crystal, case, functional, remark, "transition-state level on the energy profile, with the gas-phase reactant as zero [eV]"
bond-breaking step CH3CH2I* → CH3CHI* + hydrogen adatom on rhodium (111) with a preadsorbed CH2CHCH2 density of 3.0 nm⁻², 1.01 nm² cell, r2SCAN+rVV10//rev-vdW-DF2, "the same calculation in rev-vdW-DF2 missed its lab check on clean surfaces' barriers; the barrier may be too high, as the path starts above the reactants' lowest state; any barrier to entering the layer is left out; the slab's lower magnetic state isn't used", -0.26
HCOOH* → CHOH* + O* on acac-precovered Ru(10-15) (1.8 acac/nm²), "1.69 nm² cell, acac: acetylacetonate", optB88-vdW//rev-vdW-DF2, "the same calculation in rev-vdW-DF2 missed its lab check on clean surfaces' barriers; the barrier may be far too high, as the path may not begin at the reactant's lowest pose; the barrier may be too low, as DFT didn't follow the whole path; any barrier to entering the layer is left out", -0.66
Mo((CH3)3CN)2Cl2(ads) → Mo((CH3)3CN)2Cl(ads) + Cl(ads) on the Mo(110) surface precovered with 11.4 Si atoms per nm², 1.75 nm² cell, r2SCAN+rVV10//rev-vdW-DF2, the same calculation in rev-vdW-DF2 missed its lab check on clean surfaces' barriers; the surface itself rearranges, -2.73
CH3OH* → CH2OH* + H* step on the (111) facet of Ir precovered with 1.9 hfac per nm², "1.61 nm² cell, hfac: hexafluoroacetylacetonate", optB88-vdW//rev-vdW-DF2, the same calculation in rev-vdW-DF2 missed its lab check on clean surfaces' barriers; any barrier to entering the layer is left out, 0.03